Within r2SCAN, CaMn2F6 in C2/c is found to have a total magnetic moment per atom of 0.00 μ_B/atom.
Within r2SCAN+rVV10, La2Au in Pnma is found to have a total magnetic moment per atom of 0.00 μ_B/atom.
KLaTi2O6 in I-42m was studied in HSE06, where its total magnetic moment per atom equals 0.00 μ_B/atom.
AgAl5S8 in F-43m was studied in r2SCAN, where its total magnetic moment per atom equals 0.00 μ_B/atom.